First-principles data

An antimony substitutional on tellurium in TaMoSe3Te in #156 (1 out of 4) was studied in PET-OMat-S (machine-learned potential) (remark: doubtful: it includes the strain energy of another functional's geometry), where its energy of substitution equals 1.08 eV.

Within GGA-PBEsol, GeC3 in Imm2 is found to have a density of states within about 0.2 eV of the Fermi energy of 0.015 states/eV per atom.

As substituting for Ge (site 2 of 2) in SnSi4C3Ge2 in Cm (1 in 6) was studied in GGA-PBE, where its a-axis lattice constant equals 6.068 angstrom, its lattice parameter b equals 3.503 angstrom, its c equals 14.94 angstrom, its average distance from the impurity site to the 4 nearest atoms equals 2.348 angstrom and its change in average atomic volume equals 0.118 %.

Within GGA-PBE, W2MoS3O6 in #65 (remark: doubtful: the cell and its end members may not have kept one structure) is found to have a mixing enthalpy with respect to Cmmm W2MoO9 and Cmmm W2MoS9 of 220.5 meV atom⁻¹.

The (1 0 1) facet of Th3Ge2 in #127 (7.3 Å slab) was studied in r²SCAN, where its surface formation energy equals 1.52 J m⁻².

Within GGA-PBEsol, SiGe in R-3m is found to have an a-axis lattice constant of 3.921 angstrom and a c of 19.18 angstrom.

The (1 0 0) facet of NbW2Mo3 in #12 (4.7 Å slab) was studied in GGA-PBEsol, where its density of states within about 0.2 eV of the Fermi energy equals 1.362 states/eV per atom.

Within GGA-PBE, Ru3Cu in #187 is found to have a density of states within about 0.2 eV of the Fermi energy of 0.754 states/eV per atom, a mean Fermi velocity ⟨vF⟩ of 4.990 10⁵ m/s, a VRH shear modulus G of 124.5 GPa, a Hill-averaged Young's modulus of 319.9 GPa, an elastic tensor component C11 of 483.1 GPa and an elastic tensor component C12 of 158.2 GPa.